DFT results

According to PBEsol (partly with r2SCAN force constants) + T-matrix and Boltzmann transport, the point defect Sb(C) in zinc-blende silicon carbide (1×10²⁰ cm⁻³ of defects in the +1 charge state, neglecting phonon-carrier scattering) (remark: the same calculation in r2SCAN missed its lab check on dopants that give free carriers; the defect's scattering is probably a little low) has an average rate of phonon scattering by defects at 2 THz of 2.3 ns⁻¹, an average rate of phonon scattering by defects at 3 THz of 44 ns⁻¹, an average rate of phonon scattering by defects at 4 THz of 680 ns⁻¹, an average rate of phonon scattering by defects at 6 THz of 69 ns⁻¹, an average rate of phonon scattering by defects at 8 THz of 130 ns⁻¹ and an average rate of phonon scattering by defects at 12 THz of 110 ns⁻¹.
According to PBEsol (partly with r2SCAN force constants) + T-matrix and Boltzmann transport, the point defect P(Ga) in beta-gallium oxide (C2/m, no. 12) (Ga tetrahedral site, q = +2, defect density 1e20 cm⁻³, without phonon–carrier scattering) (remark: the same calculation in r2SCAN missed its lab check on dopants that give free carriers; the defect's scattering is probably a little low; the longest shear waves are probably too slow) has an average rate of phonon scattering by defects at 1 THz of 0.52 ns⁻¹.
At the PBEsol (partly with r2SCAN force constants) + T-matrix and Boltzmann transport level, the point defect Co(Ga) in rhombohedral indium gallium zinc oxide (ZnInGaO₄) (R3m, no. 160) (1×10²⁰ neutral defects per cm³, each with 2 unpaired electrons, host modeled as ordered) (remark: the same calculation in r2SCAN missed its lab check; leaves out scattering by the defect's spin or reorientation; the real, disordered material conducts heat much less well) shows an average rate of phonon scattering by defects at 0.5 THz of 0.0023 ns⁻¹, an average rate of phonon scattering by defects at 1 THz of 0.030 ns⁻¹, an average rate of phonon scattering by defects at 1.5 THz of 0.14 ns⁻¹, an average rate of phonon scattering by defects at 2 THz of 0.42 ns⁻¹, an average rate of phonon scattering by defects at 3 THz of 7.5 ns⁻¹ and an average rate of phonon scattering by defects at 4 THz of 7.8 ns⁻¹.
At the PBEsol (partly with r2SCAN force constants) + T-matrix and Boltzmann transport level, the point defect In(Ge) in zinc-blende GeSi (F4̄3m, no. 216) (ordered structure, -1 charge state, defect concentration 1×10²⁰ cm⁻³, electron-phonon scattering neglected) (remark: the same calculation in r2SCAN missed its lab check on dopants that give free carriers; the real, disordered material conducts heat much less well) shows an average rate of phonon scattering by defects at 0.5 THz of 0.0099 ns⁻¹, an average rate of phonon scattering by defects at 1 THz of 0.21 ns⁻¹, an average rate of phonon scattering by defects at 1.5 THz of 2.5 ns⁻¹, an average rate of phonon scattering by defects at 2 THz of 92 ns⁻¹, an average rate of phonon scattering by defects at 3 THz of 52 ns⁻¹ and an average rate of phonon scattering by defects at 4 THz of 49 ns⁻¹.